Relaxed structures from a DFT study of Ge on Si's site at the C core of the basal 30° Shockley partial in SiC (P63mc)

They can include metastable forms and reference structures, such as a clean host or a free molecule. Learned potentials proposed many of the starting structures, and made any amorphous part.

The defect in the dipole's cell (C448GeSi447, charge +2), relaxed in r2SCAN:
896
Lattice="19.1785 -20.1684 -0.681 18.2296 20.1684 0.7312 0 0 12.3107" pbc="T T T"
C 20.709 -0.313 0.03
Si 17.148 0.312 0.042
Si 20.815 -2.203 0.146
C 15.398 -0.329 0.097
Ge 11.88 0.272 0.083
C 17.268 -17.957 0.178
Si 20.835 -17.332 0.188
C 20.886 -15.442 0.243
C 20.897 -5.354 0.249
Si 19.104 -4.731 0.236
C 19.054 -2.835 0.168
C 24.431 -2.803 0.2
Si 15.493 -2.219 0.2
Si 26.203 -2.151 0.219
C 15.551 -15.433 0.276
Si 19.115 -14.808 0.253
C 19.14 -12.913 0.287
C 24.501 -12.927 0.312
Si 15.587 -12.284 0.322
Si 20.926 -12.29 0.289
C 15.593 -10.403 0.324
C 20.932 -10.398 0.303
Si 17.37 -9.771 0.302
Si 22.714 -9.766 0.324
C 17.363 -7.879 0.287
C 22.706 -7.862 0.321
Si 15.583 -7.26 0.301
Si 20.918 -7.247 0.288
C 15.564 -5.376 0.276
Si 13.782 -4.756 0.314
Si 24.47 -4.705 0.286
C 13.744 -2.862 0.28
Si 10.243 -2.327 0.334
C 13.805 -12.902 0.361
C 10.257 -10.39 0.428
C 26.288 -10.404 0.384
Si 12.038 -9.771 0.376
Si 28.071 -9.772 0.448
C 12.033 -7.892 0.358
Si 10.253 -7.284 0.418
Si 26.284 -7.221 0.393
C 10.249 -5.414 0.422
C 26.279 -5.303 0.363
C 28.067 -7.855 0.473
Si 8.476 -4.787 0.495
Si 29.895 -4.705 0.532
C 8.481 -2.912 0.534
C 31.671 -5.348 0.586
C 29.935 -2.797 0.583
Si 4.996 -2.221 0.646
Si 8.652 0.248 0.582
C 3.216 -2.844 0.66
Si 31.754 -2.194 0.671
C 5.069 -0.327 0.744
C 31.874 -0.295 0.81
Si 3.322 0.312 0.771
Si 35.42 0.322 0.819
Si 30.149 0.355 0.881
C 3.422 2.203 0.867
Si 7.048 2.787 0.934
Si 33.746 2.85 0.947
C 8.845 2.115 0.985
C 30.202 2.248 1.011
C 7.089 4.686 0.993
Si 5.303 5.337 0.961
Si 7.111 7.858 1.039
Si 28.486 2.984 1.14
Si 10.698 5.301 1.122
Si 32.023 5.383 1.062
C 10.69 7.215 1.123
C 28.49 4.831 1.163
Si 26.709 5.431 1.246
C 26.708 7.3 1.236
Si 12.473 7.853 1.206
Si 28.487 7.911 1.174
C 12.465 9.756 1.214
Si 24.925 10.403 1.23
C 24.928 12.281 1.224
Si 12.473 12.92 1.242
C 25.001 2.255 1.334
C 12.502 4.698 1.265
C 23.183 4.754 1.333
Si 16.076 5.351 1.332
C 16.053 7.247 1.285
C 21.384 7.266 1.314
Si 17.827 7.878 1.307
Si 23.151 7.902 1.289
C 17.818 9.767 1.292
C 23.149 9.778 1.268
Si 14.249 10.39 1.26
Si 19.595 10.401 1.293
C 14.252 12.293 1.277
C 19.602 12.294 1.298
Si 17.827 12.916 1.305
Si 23.157 12.911 1.27
C 17.85 14.806 1.333
C 23.172 14.792 1.299
Si 16.081 15.437 1.329
Si 21.409 15.432 1.333
C 14.341 2.19 1.429
C 19.71 2.216 1.442
Si 12.525 2.805 1.361
Si 17.917 2.838 1.437
Si 23.219 2.872 1.388
C 17.867 4.726 1.365
Si 21.4 5.377 1.351
C 16.127 17.335 1.385
Si 17.921 17.963 1.406
Si 25.07 0.361 1.473
C 17.996 19.859 1.482
C 18.067 -0.322 1.59
C 23.352 -0.298 1.557
Si 14.469 0.298 1.623
Si 19.81 0.322 1.554
C 19.928 -17.96 1.711
Si 18.169 -17.328 1.728
C 16.398 -2.847 1.739
C 21.733 -2.823 1.707
Si 18.152 -2.211 1.696
Si 23.499 -2.188 1.705
C 18.214 -15.44 1.786
Si 16.45 -14.802 1.816
Si 21.793 -14.816 1.792
C 21.818 -12.916 1.826
Si 18.253 -12.289 1.831
Si 23.606 -12.296 1.849
C 18.26 -10.402 1.839
Si 20.039 -9.769 1.839
C 14.695 -7.881 1.849
C 20.031 -7.872 1.828
Si 18.248 -7.253 1.82
C 18.227 -5.365 1.786
C 23.582 -5.336 1.826
Si 16.442 -4.74 1.798
Si 21.781 -4.722 1.783
C 27.206 -2.72 1.826
Si 12.837 -2.249 1.824
C 12.708 -0.375 1.771
C 16.47 -12.913 1.851
Si 12.926 -12.27 1.912
C 12.928 -10.397 1.906
C 23.609 -10.397 1.869
Si 14.704 -9.769 1.867
Si 25.393 -9.765 1.914
C 25.388 -7.85 1.921
Si 12.914 -7.265 1.885
Si 23.597 -7.236 1.864
C 12.896 -5.379 1.87
Si 11.113 -4.758 1.944
Si 27.191 -4.666 1.906
Si 9.364 -9.772 1.976
C 9.362 -7.899 1.963
Si 7.588 -7.275 2.023
Si 28.966 -7.231 2.028
C 7.597 -5.402 2.046
C 28.975 -5.318 2.041
C 11.068 -2.831 1.95
Si 5.837 -4.749 2.103
Si 32.583 -4.726 2.148
Si 7.664 -2.26 2.115
Si 29.051 -2.169 2.123
C 5.874 -2.856 2.16
C 32.63 -2.825 2.208
Si 2.346 -2.208 2.209
C 7.824 -0.368 2.191
Si 34.434 -2.203 2.251
C 2.414 -0.314 2.286
C 34.522 -0.306 2.347
Si 0.664 0.319 2.306
Si 6.023 0.287 2.273
C 29.28 -0.292 2.418
Si 32.776 0.332 2.374
Si 27.647 0.555 2.362
C 6.123 2.174 2.44
Si 4.343 2.819 2.424
C 32.849 2.22 2.479
Si 31.108 2.873 2.546
C 4.393 4.713 2.483
Si 9.781 2.725 2.617
C 9.792 4.645 2.623
C 31.127 4.754 2.607
Si 8.001 5.307 2.556
C 8.008 7.221 2.583
C 27.625 2.373 2.707
Si 29.376 5.428 2.69
C 29.376 7.297 2.705
Si 9.793 7.848 2.651
C 9.787 9.756 2.677
Si 11.57 10.39 2.743
Si 25.854 2.932 2.833
C 25.829 4.795 2.806
Si 13.397 5.335 2.804
C 13.377 7.236 2.762
C 24.044 7.284 2.826
Si 15.155 7.868 2.812
Si 25.816 7.91 2.781
C 15.144 9.761 2.805
C 20.486 9.772 2.831
C 25.815 9.778 2.761
Si 16.925 10.395 2.828
Si 22.26 10.405 2.812
C 11.569 12.301 2.767
C 16.931 12.293 2.839
C 22.267 12.291 2.811
Si 15.153 12.914 2.826
Si 20.494 12.916 2.838
C 11.609 2.134 2.897
C 22.364 2.23 2.949
C 15.193 4.715 2.872
C 20.53 4.736 2.902
Si 18.744 5.363 2.896
Si 24.051 5.404 2.853
C 18.722 7.256 2.853
Si 20.492 7.888 2.85
C 15.177 14.809 2.854
C 20.514 14.802 2.866
Si 18.748 15.436 2.882
C 18.79 17.331 2.936
C 26.078 -0.245 3.044
C 17.042 2.206 2.985
Si 15.239 2.825 2.957
Si 20.575 2.851 2.966
C 15.421 -0.336 3.15
C 20.717 -0.312 3.117
Si 17.16 0.311 3.105
Si 22.456 0.339 3.073
C 19.057 -2.833 3.249
Si 20.819 -2.202 3.227
C 17.269 -17.958 3.258
Si 20.836 -17.333 3.263
C 20.887 -15.443 3.321
Si 19.115 -14.808 3.331
C 20.899 -5.353 3.329
Si 19.105 -4.73 3.315
C 13.751 -2.876 3.345
C 24.453 -2.788 3.274
Si 15.497 -2.224 3.268
Si 26.237 -2.135 3.296
Si 11.802 0.254 3.321
C 15.552 -15.434 3.355
C 13.806 -12.903 3.44
C 19.14 -12.914 3.365
C 24.499 -12.924 3.389
Si 15.588 -12.285 3.398
Si 20.926 -12.291 3.366
C 15.593 -10.404 3.399
C 20.932 -10.398 3.38
Si 17.371 -9.772 3.379
Si 22.714 -9.766 3.402
C 12.033 -7.893 3.435
C 17.364 -7.88 3.363
C 22.706 -7.862 3.399
Si 15.584 -7.262 3.379
Si 20.918 -7.247 3.366
C 15.567 -5.378 3.351
C 26.283 -5.301 3.437
Si 13.786 -4.763 3.391
Si 24.479 -4.698 3.361
C 10.257 -10.391 3.507
C 26.288 -10.405 3.461
Si 12.037 -9.772 3.452
Si 28.071 -9.773 3.526
C 28.067 -7.856 3.55
Si 10.253 -7.285 3.486
Si 26.285 -7.22 3.468
C 10.248 -5.416 3.493
Si 8.476 -4.789 3.584
Si 29.896 -4.713 3.611
C 8.475 -2.916 3.644
Si 10.231 -2.316 3.599
C 31.672 -5.351 3.665
C 3.217 -2.844 3.731
C 29.938 -2.809 3.668
Si 4.998 -2.221 3.715
Si 31.756 -2.196 3.753
C 5.079 -0.327 3.787
Si 3.327 0.312 3.828
Si 8.595 0.262 3.838
C 31.877 -0.297 3.904
Si 35.423 0.321 3.902
Si 30.153 0.36 3.939
C 3.425 2.201 3.942
Si 7.036 2.801 4.019
Si 33.747 2.849 4.025
Si 5.3 5.341 4.039
C 8.812 2.138 4.083
C 30.22 2.242 4.092
C 7.082 4.694 4.072
Si 32.024 5.381 4.14
Si 7.111 7.857 4.116
C 10.221 -0.506 4.166
Si 28.508 2.951 4.205
C 28.488 4.805 4.247
Si 10.7 5.296 4.195
C 10.691 7.212 4.198
C 12.505 4.689 4.331
Si 26.711 5.423 4.323
C 26.71 7.294 4.314
Si 12.473 7.852 4.283
Si 28.487 7.91 4.253
C 12.465 9.755 4.292
C 23.15 9.777 4.346
Si 14.249 10.389 4.337
Si 24.925 10.403 4.307
C 24.928 12.281 4.301
Si 12.474 12.918 4.32
Si 23.157 12.911 4.345
C 25.006 2.27 4.407
Si 12.538 2.796 4.428
C 17.867 4.725 4.443
C 23.185 4.756 4.409
Si 16.076 5.349 4.41
Si 21.401 5.378 4.428
C 16.053 7.246 4.363
C 21.385 7.266 4.392
Si 17.827 7.878 4.385
Si 23.152 7.901 4.366
C 17.818 9.766 4.37
Si 19.595 10.401 4.371
C 14.253 12.292 4.355
C 19.602 12.293 4.376
Si 17.827 12.915 4.383
C 17.85 14.806 4.412
C 23.173 14.793 4.372
Si 16.081 15.437 4.408
Si 21.409 15.432 4.408
Si 25.117 0.396 4.525
C 14.36 2.191 4.5
C 19.709 2.215 4.52
Si 17.915 2.837 4.515
Si 23.218 2.877 4.462
C 16.128 17.334 4.465
Si 17.922 17.963 4.486
C 23.398 -0.292 4.634
Si 19.806 0.322 4.634
C 17.998 19.858 4.565
C 18.056 -0.32 4.671
Si 14.543 0.297 4.675
C 19.932 -17.961 4.789
Si 18.171 -17.329 4.807
C 16.391 -2.844 4.819
C 21.746 -2.818 4.783
Si 18.148 -2.21 4.774
Si 23.515 -2.186 4.78
C 12.855 -0.369 4.77
C 18.215 -15.44 4.864
Si 16.451 -14.802 4.895
Si 21.79 -14.812 4.871
C 16.47 -12.912 4.929
C 21.817 -12.914 4.903
Si 18.254 -12.289 4.909
Si 23.606 -12.296 4.927
C 18.26 -10.402 4.917
C 23.61 -10.397 4.947
Si 14.708 -9.776 4.944
Si 20.039 -9.769 4.916
C 14.706 -7.895 4.926
C 20.031 -7.872 4.906
Si 18.247 -7.253 4.897
Si 23.598 -7.235 4.94
C 12.928 -5.422 4.948
C 18.226 -5.364 4.864
C 23.587 -5.333 4.901
Si 16.438 -4.739 4.876
Si 21.785 -4.719 4.859
C 27.199 -2.733 4.909
Si 12.877 -2.264 4.889
Si 12.925 -12.272 4.99
C 12.927 -10.399 4.984
Si 25.393 -9.765 4.99
C 9.365 -7.891 5.041
C 25.389 -7.849 4.997
Si 12.93 -7.287 4.963
Si 11.155 -4.838 5.019
Si 27.188 -4.675 4.983
C 11.17 -3.009 5.022
Si 9.365 -9.768 5.054
Si 7.587 -7.276 5.102
Si 28.966 -7.234 5.106
C 7.589 -5.405 5.125
C 28.973 -5.322 5.12
Si 5.828 -4.755 5.181
Si 32.583 -4.728 5.226
C 5.842 -2.869 5.239
Si 7.602 -2.251 5.197
Si 29.028 -2.186 5.187
C 32.63 -2.827 5.289
Si 2.353 -2.209 5.287
Si 34.434 -2.204 5.331
C 7.614 -0.358 5.292
C 2.434 -0.314 5.363
C 29.18 -0.278 5.427
C 34.52 -0.307 5.43
Si 0.674 0.318 5.384
Si 5.928 0.303 5.364
Si 32.776 0.333 5.451
C 6.1 2.188 5.521
Si 4.333 2.831 5.504
C 32.851 2.22 5.561
Si 31.115 2.875 5.623
C 4.387 4.72 5.561
Si 8.003 5.308 5.633
Si 27.621 0.541 5.744
Si 9.8 2.739 5.686
C 9.797 4.652 5.7
C 31.127 4.752 5.686
C 8.008 7.221 5.66
Si 9.793 7.846 5.728
C 27.603 2.336 5.775
Si 29.375 5.42 5.766
C 13.375 7.23 5.839
C 29.375 7.29 5.783
C 9.787 9.755 5.755
C 25.816 9.778 5.838
Si 11.569 10.389 5.82
C 11.569 12.3 5.844
C 10.245 -0.516 5.903
Si 25.829 2.937 5.919
C 25.828 4.792 5.886
Si 13.393 5.326 5.882
Si 24.048 5.405 5.931
C 18.722 7.256 5.931
C 24.044 7.283 5.904
Si 15.153 7.865 5.889
Si 20.492 7.888 5.927
Si 25.817 7.909 5.858
C 15.143 9.76 5.883
C 20.486 9.772 5.909
Si 16.925 10.394 5.906
Si 22.261 10.406 5.889
C 16.93 12.292 5.917
C 22.268 12.293 5.889
Si 15.153 12.913 5.903
Si 20.495 12.917 5.915
C 15.176 14.808 5.932
C 20.516 14.803 5.944
C 11.639 2.153 5.957
C 22.367 2.231 6.023
Si 15.236 2.823 6.037
Si 20.575 2.851 6.042
C 15.191 4.713 5.952
C 20.531 4.737 5.979
Si 18.744 5.363 5.973
Si 18.749 15.436 5.96
C 18.794 17.331 6.015
Si 22.469 0.342 6.146
C 17.039 2.206 6.066
C 20.728 -0.31 6.187
C 26.068 -0.263 6.168
Si 11.87 0.263 6.211
Si 17.151 0.311 6.198
C 17.269 -17.957 6.337
Si 20.836 -17.332 6.343
C 19.062 -2.833 6.323
Si 20.824 -2.201 6.301
C 15.404 -0.331 6.252
C 15.552 -15.434 6.433
C 20.886 -15.442 6.399
Si 19.116 -14.808 6.409
C 19.141 -12.913 6.443
Si 20.927 -12.29 6.444
C 17.363 -7.88 6.442
Si 20.919 -7.246 6.442
C 15.565 -5.377 6.431
C 20.901 -5.352 6.404
Si 19.107 -4.73 6.391
Si 24.477 -4.703 6.44
C 13.747 -2.866 6.437
C 24.452 -2.792 6.356
Si 15.495 -2.22 6.355
Si 26.235 -2.169 6.39
C 13.806 -12.904 6.517
C 24.501 -12.927 6.467
Si 15.588 -12.285 6.477
C 15.593 -10.404 6.48
C 20.932 -10.398 6.458
C 26.288 -10.404 6.538
Si 12.037 -9.773 6.531
Si 17.37 -9.772 6.457
Si 22.714 -9.765 6.479
C 12.032 -7.895 6.513
C 22.707 -7.861 6.475
Si 15.583 -7.262 6.456
Si 26.284 -7.223 6.547
C 26.282 -5.305 6.516
Si 13.783 -4.758 6.47
Si 10.25 -2.319 6.494
C 10.256 -10.392 6.583
Si 28.071 -9.774 6.604
C 28.067 -7.857 6.628
Si 10.253 -7.284 6.574
C 10.249 -5.414 6.577
C 31.668 -5.348 6.742
Si 8.479 -4.784 6.651
Si 29.892 -4.71 6.688
C 8.486 -2.907 6.689
C 29.926 -2.796 6.739
Si 8.665 0.247 6.745
C 3.217 -2.844 6.815
Si 4.997 -2.221 6.801
Si 31.747 -2.199 6.827
C 5.07 -0.328 6.898
Si 3.323 0.312 6.926
C 31.844 -0.297 6.967
Si 35.421 0.322 6.98
Si 30.129 0.377 7.021
C 3.423 2.202 7.023
C 8.847 2.114 7.142
Si 7.05 2.786 7.09
Si 33.747 2.85 7.105
C 7.09 4.685 7.148
Si 5.303 5.337 7.116
C 30.209 2.246 7.166
Si 32.024 5.381 7.218
Si 7.112 7.857 7.194
Si 28.5 2.946 7.301
C 28.478 4.795 7.321
Si 10.698 5.296 7.276
C 10.691 7.212 7.278
Si 28.486 7.909 7.329
C 12.499 4.684 7.415
Si 26.705 5.423 7.405
C 16.053 7.247 7.44
C 26.709 7.293 7.392
Si 12.473 7.852 7.36
Si 23.151 7.901 7.444
C 12.464 9.755 7.369
C 17.818 9.767 7.448
C 23.149 9.777 7.423
Si 14.248 10.389 7.415
Si 19.595 10.401 7.448
Si 24.925 10.402 7.385
C 14.251 12.293 7.433
C 24.928 12.281 7.379
Si 12.472 12.919 7.397
Si 23.157 12.911 7.425
C 24.999 2.268 7.491
Si 12.525 2.785 7.511
Si 23.21 2.877 7.544
C 17.868 4.727 7.52
C 23.183 4.757 7.488
Si 16.077 5.351 7.487
Si 21.399 5.379 7.506
C 21.384 7.267 7.469
Si 17.827 7.878 7.462
C 19.602 12.293 7.454
Si 17.827 12.915 7.46
C 17.85 14.806 7.489
C 23.172 14.792 7.454
Si 16.081 15.437 7.486
Si 21.409 15.432 7.488
C 16.127 17.334 7.544
Si 25.093 0.394 7.645
C 14.343 2.189 7.583
C 19.71 2.216 7.595
Si 17.917 2.839 7.591
Si 17.922 17.963 7.563
C 17.997 19.859 7.641
C 18.07 -0.322 7.74
C 23.383 -0.294 7.713
Si 19.811 0.322 7.705
Si 18.154 -2.211 7.849
Si 14.455 0.297 7.762
C 19.929 -17.959 7.867
Si 18.17 -17.327 7.884
C 18.215 -15.439 7.942
Si 21.793 -14.815 7.948
C 18.229 -5.365 7.94
Si 21.783 -4.72 7.937
C 16.401 -2.848 7.893
C 21.741 -2.819 7.862
Si 23.509 -2.188 7.862
C 12.666 -0.354 7.851
Si 16.451 -14.802 7.972
C 16.471 -12.912 8.006
C 21.818 -12.916 7.981
Si 18.254 -12.289 7.987
Si 23.606 -12.296 8.004
C 18.26 -10.402 7.994
C 23.609 -10.397 8.024
Si 14.703 -9.771 8.022
Si 20.04 -9.769 7.994
C 14.695 -7.882 8.004
C 20.032 -7.872 7.982
Si 12.913 -7.267 8.04
Si 18.248 -7.254 7.974
Si 23.597 -7.236 8.018
C 12.895 -5.383 8.024
C 23.585 -5.334 7.979
Si 16.443 -4.741 7.952
C 27.192 -2.741 7.994
Si 12.831 -2.237 7.966
Si 12.925 -12.273 8.066
C 12.926 -10.4 8.061
Si 9.363 -9.772 8.131
Si 25.393 -9.765 8.068
C 9.361 -7.899 8.118
C 25.388 -7.85 8.076
Si 11.114 -4.759 8.1
Si 27.185 -4.681 8.065
C 11.069 -2.834 8.106
Si 7.588 -7.274 8.178
Si 28.966 -7.233 8.184
C 7.597 -5.401 8.2
C 28.973 -5.319 8.198
Si 5.837 -4.749 8.258
Si 32.58 -4.725 8.304
C 5.873 -2.856 8.315
Si 7.663 -2.259 8.27
Si 29.017 -2.187 8.271
C 7.821 -0.367 8.346
C 32.623 -2.822 8.364
Si 2.346 -2.208 8.364
Si 34.43 -2.203 8.407
C 2.414 -0.314 8.441
Si 6.022 0.287 8.427
C 29.15 -0.273 8.504
C 34.506 -0.306 8.502
Si 0.665 0.319 8.461
Si 32.756 0.335 8.53
C 6.123 2.175 8.595
C 32.843 2.22 8.637
Si 4.343 2.819 8.579
C 4.393 4.713 8.638
Si 31.106 2.875 8.71
Si 8.001 5.308 8.712
C 8.008 7.222 8.738
Si 9.78 2.727 8.774
C 9.791 4.646 8.779
C 31.124 4.752 8.762
Si 29.371 5.418 8.847
Si 9.793 7.848 8.806
C 9.787 9.756 8.832
Si 27.604 0.542 8.912
C 27.592 2.336 8.865
C 13.377 7.234 8.914
C 29.374 7.289 8.856
Si 25.815 7.909 8.937
C 25.815 9.777 8.915
Si 11.569 10.39 8.898
C 11.569 12.301 8.922
Si 25.819 2.937 9.009
C 15.193 4.714 9.026
C 25.824 4.793 8.966
Si 13.396 5.333 8.954
Si 24.045 5.406 9.012
C 18.721 7.256 9.009
C 24.043 7.284 8.982
Si 15.154 7.867 8.966
Si 20.491 7.888 9.005
C 15.144 9.761 8.961
C 20.485 9.772 8.986
Si 16.925 10.395 8.984
Si 22.26 10.405 8.966
C 16.93 12.293 8.995
C 22.266 12.291 8.966
Si 15.152 12.914 8.981
Si 20.494 12.916 8.993
C 15.174 14.81 9.009
C 20.514 14.802 9.021
Si 18.748 15.436 9.037
C 11.608 2.135 9.053
C 17.041 2.206 9.139
C 22.358 2.231 9.101
Si 15.239 2.824 9.111
Si 20.571 2.851 9.12
C 20.528 4.737 9.057
Si 18.742 5.363 9.051
C 18.791 17.33 9.092
C 26.039 -0.267 9.24
Si 22.447 0.339 9.226
C 15.416 -0.336 9.29
C 20.71 -0.312 9.262
Si 17.156 0.31 9.252
C 17.267 -17.956 9.412
Si 20.837 -17.332 9.419
C 19.056 -2.834 9.402
C 24.445 -2.795 9.436
Si 15.496 -2.224 9.418
Si 20.816 -2.202 9.38
Si 11.793 0.25 9.446
C 15.551 -15.433 9.509
C 20.887 -15.442 9.476
Si 19.116 -14.808 9.486
C 19.141 -12.913 9.52
C 24.499 -12.923 9.545
Si 20.927 -12.29 9.521
C 20.932 -10.398 9.535
Si 17.371 -9.772 9.534
C 17.364 -7.88 9.518
Si 15.584 -7.262 9.533
Si 20.918 -7.247 9.52
C 15.566 -5.378 9.505
C 20.898 -5.354 9.482
Si 13.785 -4.762 9.54
Si 19.105 -4.73 9.469
Si 24.474 -4.704 9.52
C 13.75 -2.875 9.487
Si 26.226 -2.167 9.475
C 13.806 -12.902 9.594
Si 15.588 -12.285 9.553
C 15.593 -10.403 9.554
C 26.287 -10.403 9.616
Si 12.037 -9.772 9.607
Si 22.714 -9.766 9.557
C 12.033 -7.894 9.59
C 22.706 -7.863 9.553
Si 10.253 -7.286 9.641
Si 26.283 -7.224 9.626
C 10.247 -5.417 9.648
C 26.28 -5.307 9.596
C 10.256 -10.39 9.66
Si 28.071 -9.773 9.681
C 28.067 -7.856 9.706
Si 8.475 -4.791 9.739
C 31.667 -5.345 9.82
Si 29.889 -4.703 9.768
C 8.472 -2.919 9.799
C 29.919 -2.787 9.821
Si 10.227 -2.319 9.751
C 3.216 -2.844 9.886
Si 4.997 -2.221 9.87
Si 31.74 -2.194 9.906
C 5.075 -0.327 9.94
C 31.828 -0.292 10.047
Si 3.325 0.312 9.982
Si 8.588 0.262 9.991
Si 35.419 0.323 10.054
Si 30.101 0.38 10.142
C 3.425 2.202 10.097
C 8.81 2.14 10.238
C 30.197 2.253 10.247
Si 7.034 2.803 10.174
Si 33.745 2.851 10.181
C 7.08 4.696 10.227
Si 5.299 5.342 10.194
C 10.21 -0.512 10.314
Si 10.699 5.3 10.35
Si 32.023 5.382 10.296
Si 7.11 7.858 10.271
Si 28.479 2.952 10.403
C 28.479 4.805 10.397
C 10.691 7.215 10.353
Si 12.473 7.853 10.437
Si 28.486 7.911 10.406
C 12.465 9.755 10.447
C 12.505 4.698 10.482
Si 26.705 5.427 10.485
C 16.052 7.246 10.518
C 21.383 7.267 10.547
C 26.708 7.297 10.469
Si 17.826 7.878 10.54
Si 23.15 7.903 10.523
C 17.817 9.767 10.526
C 23.149 9.778 10.501
Si 14.248 10.39 10.493
Si 19.595 10.401 10.526
Si 24.925 10.403 10.462
C 14.251 12.294 10.51
C 19.602 12.294 10.532
C 24.928 12.282 10.455
Si 12.471 12.921 10.475
Si 17.827 12.916 10.538
Si 23.157 12.911 10.5
C 23.172 14.792 10.527
C 24.988 2.26 10.569
Si 12.538 2.809 10.576
Si 23.209 2.875 10.622
C 17.865 4.725 10.598
C 23.18 4.757 10.566
Si 16.075 5.349 10.565
Si 21.398 5.379 10.584
C 17.85 14.806 10.567
Si 16.081 15.437 10.563
Si 21.409 15.432 10.563
C 16.127 17.335 10.619
Si 17.921 17.963 10.64
Si 25.068 0.374 10.724
C 14.358 2.191 10.656
C 19.707 2.215 10.675
Si 17.913 2.836 10.67
C 17.995 19.859 10.718
C 18.048 -0.321 10.821
C 23.35 -0.294 10.774
Si 14.546 0.296 10.817
Si 19.799 0.321 10.785
C 19.931 -17.96 10.944
C 21.733 -2.823 10.938
Si 18.144 -2.21 10.928
Si 23.496 -2.185 10.938
C 12.87 -0.389 10.863
Si 18.17 -17.328 10.961
C 18.215 -15.439 11.019
Si 16.45 -14.802 11.05
Si 21.79 -14.811 11.026
C 18.224 -5.364 11.018
Si 16.437 -4.738 11.03
Si 21.781 -4.722 11.015
C 16.386 -2.843 10.972
Si 12.878 -2.27 11.032
C 16.47 -12.911 11.084
C 21.816 -12.914 11.059
Si 12.926 -12.269 11.144
Si 18.254 -12.288 11.064
Si 23.606 -12.296 11.082
C 12.928 -10.396 11.139
C 18.259 -10.401 11.072
C 23.609 -10.397 11.102
Si 14.709 -9.775 11.1
Si 20.039 -9.769 11.072
Si 25.393 -9.765 11.147
C 14.706 -7.894 11.081
C 20.03 -7.872 11.06
Si 12.931 -7.285 11.117
Si 18.246 -7.253 11.052
Si 23.596 -7.237 11.096
C 12.929 -5.42 11.101
C 23.582 -5.338 11.057
Si 27.186 -4.675 11.144
C 27.191 -2.739 11.069
Si 9.365 -9.768 11.209
C 9.365 -7.891 11.196
C 25.387 -7.85 11.155
Si 11.154 -4.838 11.173
C 11.169 -3.01 11.173
Si 7.587 -7.277 11.257
Si 28.966 -7.232 11.262
C 7.588 -5.407 11.28
C 28.972 -5.319 11.276
Si 5.827 -4.755 11.336
Si 32.582 -4.725 11.38
C 5.839 -2.87 11.394
C 32.627 -2.823 11.437
Si 7.598 -2.252 11.351
Si 2.353 -2.209 11.442
Si 29.015 -2.159 11.363
C 7.602 -0.358 11.442
Si 34.431 -2.202 11.482
C 2.433 -0.313 11.517
Si 0.673 0.318 11.537
Si 5.92 0.304 11.517
C 29.141 -0.257 11.628
C 34.513 -0.305 11.573
Si 32.767 0.337 11.603
C 6.097 2.189 11.675
C 32.844 2.223 11.711
Si 4.332 2.832 11.659
C 4.386 4.721 11.717
Si 9.79 2.755 11.84
Si 31.104 2.876 11.787
C 31.125 4.756 11.839
Si 8 5.314 11.789
C 8.006 7.225 11.816
C 27.585 2.376 11.937
C 9.792 4.664 11.856
Si 29.375 5.429 11.92
C 29.376 7.297 11.932
Si 9.793 7.848 11.884
C 9.787 9.756 11.91
C 10.201 -0.535 12.034
C 25.819 4.801 12.042
Si 13.394 5.33 12.037
C 13.375 7.233 11.994
Si 15.154 7.867 12.045
Si 25.814 7.912 12.014
C 15.143 9.761 12.038
C 25.816 9.781 11.993
Si 11.57 10.39 11.976
Si 22.261 10.406 12.044
C 11.569 12.302 12
C 22.268 12.293 12.044
C 11.63 2.226 12.112
Si 25.829 2.941 12.073
C 15.19 4.713 12.107
C 20.529 4.737 12.135
Si 18.743 5.363 12.129
Si 24.045 5.409 12.088
C 18.722 7.256 12.086
C 24.041 7.287 12.059
Si 20.491 7.888 12.083
C 20.486 9.772 12.064
Si 16.925 10.395 12.061
C 16.93 12.293 12.072
Si 15.152 12.914 12.059
Si 20.495 12.917 12.071
C 15.175 14.809 12.086
C 20.516 14.803 12.099
Si 18.749 15.437 12.114
C 25.946 -0.286 12.245
C 17.038 2.206 12.222
C 22.36 2.23 12.182
Si 15.234 2.823 12.192
Si 20.573 2.851 12.199
C 18.794 17.332 12.169
Si 22.447 0.337 12.299
Si 27.581 0.559 12.293
